Crystal & Symmetry & Theory & Remark & Result \\
\hline
triclinic BaAg2GeSeS3 & P1, triclinic & r2SCAN+rVV10 and r2SCAN & - & strongest infrared line wavenumber 387 1/cm; intensity of the strongest IR band 343 km/mol; total IR intensity 1825 km/mol; largest ωLO among the polar modes 407 1/cm \\
orthorhombic Na2CuP & Cmcm, orthorhombic & r2SCAN+SOC & The undoped crystal's own electrons and holes change the coefficient by 10 μV/K or more up to 10¹⁹ per cm³ at 900 K, and the second set's often at heavier doping and lower temperature too. Those values hang on the gap, and on giving electrons and holes the same relaxation time. r2SCAN usually makes a gap too narrow. HSE06 gives these bands a gap of 1.31 eV & 600 K intrinsic carrier concentration 1.9e+16 cm⁻³; 900 K intrinsic carrier concentration 6.3e+17 cm⁻³ \\
tetragonal SbBO4 & I41/amd, tetragonal & r²SCAN & - & highest phonon frequency ω_max 1150 1/cm; highest zone-center longitudinal optical phonon frequency 1148 1/cm; mean vibrational frequency 534 1/cm; Debye temperature from the first moment of the phonon density of states 1025 K; largest phonon band gap 66 1/cm; E_ZPE 99.4 meV/atom \\
tetragonal Mg2Zn3SeS4 & I-4m2, tetragonal & r²SCAN & signs depend on the cell's orientation & r13^el 0.99 pm/V; r51^el 1.01 pm/V \\